MN12-SX run on magnesium cadmium telluride MgCd2Te3 (Cc), +1% uniaxial strain along [010], other dimensions held finished: calculated energy gap = 2.03 eV